Computed values

Within r²SCAN+rVV10, TlRb₅S₄ in Pmmn is found to have a volume of 38 Å³/atom.